Q: What does r2SCAN meta-GGA give for orthorhombic GeSn<sub>3</sub>Sr<sub>4</sub> (space group #25)?
A: The computed bandgap energy is 0.0 eV.